aminated monoclinic HfO2(001), with 3.8 bridging NH2 and 3.8 bridging OH per nm², surface Hf atom (bonded to 5 O and N, and to P of the adsorbate; 1.3 Å below the adsorbate-free surface's top heavy atom) beside intact adsorbed PH3, coverage 0.95 per nm² by PBEsol ΔSCF on r²SCAN+rVV10 geometries (remark: its lab check passed, but had no case like this; the surface is metastable, as it has a lower form; its calibration, in a metal, may not carry over; less sure for a transition metal in a compound) -> Hf 4f7/2 BE (vs. E_vac of the adsorbate-free surface, one-point calibration to experiment) 20.20 eV